At the HSE06 level, CaCu2O4 [Pmna] shows a formation energy per atom of -1.2 eV per atom.
At the PBEsol level, copper-site rhodium (Rh<sub>Cu</sub>) in intermetallic Pt<sub>2</sub>CuAl [P4/mmm] (1 out of 8) shows a density of states within about 0.4 eV of the Fermi energy of 0.353 states/eV per atom.
According to HSE06, the (010) face of Bi<sub>2</sub>InS<sub>4</sub>I [C2/m] (3.9 Å thick film) has an IP of 6.9 eV.
According to HSE06, the (10-10) face of intermetallic MgSc<sub>2</sub>Hf [R-3m] (3.7 Å thick film) has a calculated band gap E<sub>g</sub> of 0.0 eV.